Calculated properties

| compound | symmetry | system | method | remark | result |
|---|---|---|---|---|---|
| corundum (aluminium oxide) | - | Ni<sub>i</sub> center, spin magnetic moments of 1 and 2 μB in charge states +3 and +2, respectively | DD-r2SCAN | such values missed their lab check | relaxation energy (charge +3, from the geometry of charge +2) 1.44 eV; Huang Rhys factor (charge +3, from the geometry of charge +2) 19; effective phonon energy (charge +3, along the +3/+2 configuration coordinate) 68 meV; relaxation energy (charge +2, from the geometry of charge +3) 1.64 eV; Huang Rhys factor (charge +2, from the geometry of charge +3) 22; effective phonon energy (charge +2, along the +3/+2 configuration coordinate) 69 meV |
| diamond cubic Si | Fd-3m | C on Si's site next to interstitial Co, net spin 2 μB at charge +1 and 1 μB at charge 0 | r2SCAN | the pair isn't bound at some charges; one charge would lose its carrier to a band; from an extrapolated curve; such values missed their lab check | relaxation energy (charge +1, from the geometry of charge 0) 0.16 eV; Huang Rhys factor (charge +1, from the geometry of charge 0) 8.2 |